## non-crystalline In–Ga–Zn oxide with [In]:[Ga]:[Zn] = 1:2:1, O atom (neighbours Ga at 1.83 Å (which has 4 O), Ga at 1.90 Å (4 O), Zn at 2.08 Å (4 O); 2.48 Å from the defect) at an O vacancy (charge +2; the missing O was bonded to 1 In, 2 Ga and 1 Zn; nearest metals Ga at 2.4 Å, Zn at 2.5 Å, In at 2.5 Å, Ga at 2.8 Å and Ga at 3.6 Å)
LAK ΔSCF on r²SCAN geometries results
remark: not checked against measurements; a learned potential made the glass; without the cell's charged background, about 0.2 eV higher per unit of positive charge
core-level O 1s binding-energy shift (relative to its element's mean in the defect-free film): 0.45 eV